Calculated properties

* YAlO3 in R32, no. 155, neutral yttrium self-interstitial (Y_i), 40-atom cell, from the pure elements: r2SCAN meta-GGA defect formation energy 3.47 eV
* MgV2O6(110) surface in C2/m, no. 12, 13.0 Å film: DFT (PBEsol) electron affinity 5.28 eV
* Ga3AlN4 in Cm, neutral Ga vacancy (site 2 of 3), 32-atom cell, from the pure elements: DFT (PBEsol) defect formation energy 7.44 eV
* HP3-SiS2(110) surface, 11.4 Å film: PBE0@PBE calculated smallest direct gap 4.307 eV
* rock-salt PbSe, neutral selenium vacancy defect (VSe), 32-atom cell, Pb-rich: AM05 (remark: doubtful: it includes the strain energy of another functional's geometry) defect formation energy 1.20 eV
* LaBi2O4Cl in P4/mmm, neutral O interstitial, 32-atom cell, from the pure elements: PBEsol+D3(BJ) (remark: doubtful: it includes the strain energy of another functional's geometry) defect formation energy 1.27 eV
* Pd6Si2Ge in P3, no. 143, neutral palladium vacancy defect (VPd) (4-fold site), 27-atom cell, from the pure elements: DFT (PBE) (remark: doubtful: it includes the strain energy of another functional's geometry) defect formation energy 1.20 eV
* NbWSe3Te in Pm, no. 6: PBE+D3(BJ) lattice constant a 5.885 Å, lattice constant b 3.371 Å, lattice constant c 13.07 Å, β of the conventional cell 90.21 °
* HfTe2 in P-3m1, no. 164, titanium-for-hafnium substitution (TiHf), 1 in 9: DFT (PBE) (remark: doubtful: it includes the strain energy of another functional's geometry) substitution energy 0.43 eV
* NaNCO in R3m, Hg substituting for Na, 1 in 8: r2SCAN meta-GGA calculated widest gap near the Fermi level 1.950 eV, calculated gap between filled and empty levels 0.392 eV
* theta-Al2O3, zinc-for-aluminum substitution (ZnAl) (4-fold site), 1 in 16: DFT (PBE) lattice constant a 12.02 Å, lattice constant b 2.950 Å, lattice constant c 5.686 Å, mean distance from the doped site to its 4 nearest neighbours 1.924 Å, change in volume per atom 1.286 %
* Pb2SnCd2S5(11-20) surface in R3m, no. 160, 6.0 Å film: DFT (PBEsol) electron affinity 4.39 eV